Calculated properties

- monoclinic silver beryllium aluminum telluride AgBeAlTe3 (Cc, no. 9): r2SCAN+rVV10 density 5.31 g/cm³, energy above competing phases 27 meV/atom, cohesive energy 3.43 eV/atom
- ZnBeSiO4 (R-3): the study of doping limits (r2SCAN, against HSE06's band edges) p-type doping limit above the valence-band top 1.28 eV, n-type doping limit below the conduction-band bottom 0.66 eV
- cubic silver iridium oxide AgIrO3 (Fd-3m, no. 227): r2SCAN density 9.07 g/cm³, energy above competing phases 30 meV/atom, cohesive energy 4.29 eV/atom, states at Fermi level 0.26 per eV per atom
- tetragonal Rb6Al3H4F11 (P4/mmm, no. 123): r2SCAN density 3.11 g/cm³, energy above competing phases 16 meV/atom, cohesive energy 4.08 eV/atom
- monoclinic titanium oxide Ti3O5 (C2/m, no. 12): r2SCAN largest atomic moment 0.23 μB, magnetisation 0.00 T, size of the spin polarisation at Fermi level 0.00 %, lead of parallel spins over the best other order -4 meV per magnetic atom
- monoclinic iron tungsten molybdenum oxide Fe2W2MoO12 (C2/c, no. 15): r2SCAN+U volume 17.6 Å³/atom
- La4MgNi (F-43m): r2SCAN shear modulus 15 GPa, Young's modulus 40 GPa
- tetragonal scandium cobalt gallium silicide Sc9Co4Ga2Si (P4/mmm, no. 123): r2SCAN density 4.72 g/cm³, energy above competing phases 70 meV/atom, cohesive energy 4.52 eV/atom, states at Fermi level 0.47 per eV per atom